Simulation summary

* bare monoclinic ZrO2(-111), surface Zr atom (bonded to 6 O, and to N of the adsorbate; 0.9 Å below the adsorbate-free surface's top heavy atom; one of 3 alike) beside the adsorbed product of the step Hf(NMe2)4 → Hf(NMe2)3* + NMe2*, coverage 0.75 per nm²: r2SCAN ΔSCF on r2SCAN+rVV10 geometries (remark: its lab check passed, but had no case like this; the product may have lower forms; less sure for a transition metal in a compound) core-level Zr 3d5/2 binding-energy shift (relative to the substrate's own line) -0.14 eV, initial-state part of the Zr 3d5/2 shift (relative to the substrate's own line) -0.09 eV, final-state (screening) part of the Zr 3d5/2 shift (relative to the substrate's own line) -0.05 eV
* α-cristobalite SiO2(101) with 4.9 single silanols per nm², Zr atom (in C6H17N2OZr; bonded to 2 N and O, and to 2 O of the surface) of the adsorbed product of the step O-Zr(NEtMe)3* + H2O → O-Zr(NEtMe)2(OH)* + HNEtMe (earlier: Zr(NEtMe)4 binds at O-H and loses NEtMe as HNEtMe), coverage 0.61 per nm²: r2SCAN ΔSCF on r2SCAN+rVV10 geometries (remark: not checked against measurements; the product may have lower forms; less sure for a transition metal in a compound) core-level Zr 3d5/2 binding-energy shift (relative to Zr bonded to 4 N in gaseous Zr(NEtMe)4) 1.16 eV, initial-state part of the Zr 3d5/2 shift (relative to Zr bonded to 4 N in gaseous Zr(NEtMe)4) 1.35 eV, final-state (screening) part of the Zr 3d5/2 shift (relative to Zr bonded to 4 N in gaseous Zr(NEtMe)4) -0.19 eV